Simulation summary

Calculations on Sr2Y2CP2 in Cmce with r2SCAN yield a theoretical bandgap of 0.00 eV.